{"formula": "Rb2MgBr4", "sg": "I4/mmm", "xc": "r²SCAN+rVV10", "density [g/cm³]": 3.66, "energy above competing phases [meV/atom]": 4, "cohesive energy [eV/atom]": 3.23}
{"formula": "Sr2CaSnSe4", "sg": "Cm", "case": "start: r²SCAN", "xc": "GW (G0W0@r²SCAN)", "calculated band gap [eV]": 1.5}
{"formula": "MnO2 (manganese dioxide)", "sg": "Fddd", "measured": "MnO2 (phase not stated): density 5.08 g/cm³, cohesive energy 1299.1 kJ/mol (298.15 K, atomisation enthalpy at 298 K)", "xc": "r²SCAN", "density [g/cm³]": 4.65, "cohesive energy [eV/atom]": 4.89}
{"formula": "LaGa2", "sg": "P6/mmm", "xc": "PBEsol, harmonic", "lowest optical phonon at Γ (negative if imaginary) by PBEsol [cm⁻¹]": 56, "highest phonon at Γ without the LO shift by PBEsol [cm⁻¹]": 246, "lowest phonon among the waves that double the cell (negative if imaginary) by PBEsol [cm⁻¹]": -16, "most imaginary phonon (negative, or 0 if there is none) by PBEsol [cm⁻¹]": -16, "top of the phonon spectrum by PBEsol [cm⁻¹]": 249}
{"formula": "V2ZnC MAX phase", "xc": "PBE", "density [g/cm³]": 6.19, "energy above competing phases [meV/atom]": -14, "cohesive energy [eV/atom]": 5.32, "states at Fermi level [per eV per atom]": 0.52}
{"formula": "RhH (rhodium monohydride)", "sg": "Fm-3m", "case": "NSP calculation", "xc": "PBE", "bulk modulus [GPa]": 231}
{"formula": "K2OsO2(OH)4", "sg": "I4mm", "xc": "r²SCAN+rVV10", "net moment [μB/atom]": 0.0}
{"formula": "Li4H(NH2)3", "sg": "P1", "xc": "HSE06", "calculated least direct gap [eV]": 5.48, "density [g/cm³]": 1.08, "energy above competing phases [meV/atom]": 16}